[HISS+SOC] (100) Cu2AlBSe4 surface (space group I-4), 5.4 Å film (remark: doubtful: it includes the strain energy of another functional's geometry): surface energy = 0.8 J/m2
[MACE-MPA-0 (machine-learned potential)] (10-11) SrRu2O6 surface (space group P-31m), 10.2 Å film: surface energy = 0.6 J/m2
[DFT (r2SCAN)] Ru3Sn2S2 (space group R-3m), neutral Sn vacancy (6-fold site), 28-atom cell: mean outward shift of the defect site's first shell of neighbours = 0.152 Å, largest shift of a host atom = 0.184 Å
[DFT (PBEsol)] ordered VW0.5Mo0.5Si4 (space group P2/m): density of states within about 0.4 eV of the Fermi level = 0.325 states/eV per atom
[MACE-MPA-0 (machine-learned potential)] ordered Sr0.375Ca0.625 (space group R-3m): volume = 47 Å³/atom
[DFT (r2SCAN)] TiMoS2Se2 (space group P3m1), neutral F interstitial, 24-atom cell (remark: doubtful: the cell, or its vacuum, may be too small for this result): density of states within about 0.4 eV of the Fermi level = 0.209 states/eV per atom
[DFT-LDA] (11-20) BaIrGaO6 surface (space group P312), 5.2 Å film: ionization potential = 6.0 eV
[hybrid DFT (HSE06)] orthorhombic CaZrO3, Mo substituting for Ca, 1 in 8 (remark: doubtful: the result may have an error that comes from the set-up or the analysis): mean distance from the doped site to its 8 nearest neighbours = 2.553 Å